Task: estimate the HSE06+D3 result for C₆N₆O₃ (P2₁, no. 4) (at p = 6 GPa) (remark: doubtful: it relaxed to a cell whose proportions differ from the given one's by over 8%).
Answer: computed smallest direct gap 3.896 eV

Task: estimate the PBEsol result for Nb₄AlGeC₂ (P-6m2, no. 187).
Answer: bulk modulus 193 GPa

Q: What does PBEsol give for Fe₂Pt₃Pd₂ (C2/m, no. 12) (using the Fe₂Pt₃Ni₂ cell parameters)?
A: The mean distance to the nearest neighbour is 2.561 Å and the mean distance from the Pd site to its 12 nearest neighbours is 2.640 Å.

Q: What does HSE06 give for La4PdAuSn8 (Cm) (remark: doubtful: it includes the strain energy of another functional's geometry)?
A: The formation energy is -0.80 eV/atom.

Q: What does PBE0-1/3 give for InAlPSb (P3m1) (on the lattice of InGaPSb)?
A: The computed smallest direct gap is 1.995 eV.

Q: What does r²SCAN give for zircon-type ScVO4 (I41/amd) (+2% biaxial strain in the (001) plane)?
A: The energy relative to the unstrained cell is 7.362 meV/atom and the mean in-plane stress, positive in tension is 5.098 GPa.

Q: What does PET-OMat-S (machine-learned potential) give for L10-ordered FeAu?
A: The volume is 15.2 Å³/atom.

Q: What does r²SCAN give for Zr₄N₃ (Cmmm, no. 65) (+1.2% (001) biaxial strain)?
A: The volume is 14.1 Å³/atom.

Task: estimate the BEEF-vdW result for PbZnTe₂ (P4/mmm, no. 123).
Answer: density of states within about 0.2 eV of the Fermi level 0.429 states/eV per atom

Q: What does HSE06 give for Pb₄HgTe₅ (C2/m, no. 12)?
A: The computed band gap is 0.31 eV.

Q: What does LDA give for V3Ga (P63/mmc)?
A: The formation energy is -0.11 eV/atom.

Task: estimate the optB88-vdW result for TlCu₃Se₂ (C2/m, no. 12) (+3% (001) biaxial strain).
Answer: computed band gap 0.24 eV

Task: estimate the PBEsol result for Ta₂Cr₂AlC₃ (P6₃/mmc, no. 194).
Answer: magnetic moment 0.16 μB/atom

Task: estimate the PET-OMat-S (machine-learned potential) result for Zr₂Co₂Ag (P4/mbm, no. 127).
Answer: shear modulus (Hill average) 44.54 GPa, Young's modulus (Hill average) 119.8 GPa, elastic constant C11 182.2 GPa, elastic constant C12 101.2 GPa, elastic constant C13 105.1 GPa and elastic constant C33 169.0 GPa

Q: What does MACE-MPA-0 (machine-learned potential) give for Ru3Co4Ni (Pm) (remark: without LO-TO splitting)?
A: The highest zone-center phonon is 220 cm-1.

Task: estimate the PBEsol+SOC result for Fe₅Ga₂Al (I4/mmm, no. 139) (ferromagnetic).
Answer: density of states within about 0.2 eV of the Fermi level 1.146 states/eV per atom, largest spin moment on one atom 2.404 μB and largest orbital moment on one atom, in size 0.048 μB

Task: estimate the PBEsol result for Mn₃Fe₃PdNi (Cmcm, no. 63) (at p = 1.5 GPa).
Answer: longest distance from Ni to its first shell of neighbours 2.432 Å and change in volume -0.781 %

Q: What does vdW-DF-cx give for Mo₃Co₂Cu₃ (R32, no. 155)?
A: The density of states within about 0.2 eV of the Fermi level is 0.998 states/eV per atom.

Task: estimate the PBEsol result for ErFeGa5 (P4/mmm).
Answer: magnetic moment 0.38 μB/atom

Task: estimate the r2SCAN+SOC result for Cu₂CdZrTe₄ (Aem2, no. 39).
Answer: volume 30.3 Å³/atom

Q: What does HSE03 give for Ir₂B₃ (P6₃/mmc, no. 194)?
A: The lowest optical phonon at the zone centre (negative if imaginary) is 77.76 cm⁻¹.

Q: What does HSE06 give for ZnS (zinc(II) sulfide) (P4₂/mnm, no. 136)?
A: The computed smallest direct gap is 3.438 eV.
Experiment gives ZnS (β, F-43m) a band gap of 3.6 eV (0 K).

Task: estimate the PET-OMat-S (machine-learned potential) result for Cs₂TeCl₄I₂ (I4/m, no. 87) (remark: without LO-TO splitting).
Answer: highest zone-center phonon 249 cm-1

Q: What does r2SCAN+rVV10 give for ZrTiPd₂Si₄ (Pm, no. 6) (+1.5% (001) biaxial strain, out-of-plane dimension fixed)?
A: The density of states within about 0.2 eV of the Fermi level is 0.388 states/eV per atom.